DFT results

crystal, space group, case, method, result
ordered Mg0.5Cd0.5Pb2SSe2, No. 8, -, PBEsol, longitudinal sound velocity vl (polycrystalline) 3.133 km s⁻¹; S-wave velocity of the polycrystalline material 1.717 km s⁻¹; θD^el 190.9 K
Al2 C1 O1, No. 122, +1% uniaxial strain along [100], r²SCAN, lowest zone-centre optic mode frequency (negative when imaginary) 277.4 cm-1; isotropic average of the lattice thermal conductivity tensor at 300 K 40.79 W m-1 K-1; κ_lat ⊥ c at 300 K 38.66 W m-1 K-1; phonon thermal conductivity along the c-axis at 300 K 45.04 W m-1 K-1; isotropic average of the lattice thermal conductivity tensor at 300 K in the absence of isotopic disorder 40.85 W m-1 K-1